Simulation summary

compound & system & functional & magnitude of the P displacement from its lattice site for defect charge +4 [angstrom] \\
\hline
trigonal yttrium oxyfluoride & P_{F} center & DD-RSH-CAM & 2.10 \\